Calculated properties

trigonal MgZnO2 (magnesium zinc oxide) (P3m1), ordered P3m1 structure with 33% unlike-atom pairs; MACE-MPA-0 (machine-learned potential); ΔE relative to the P3m1 ordered structure (17% unlike pairs) -3.469 meV per atom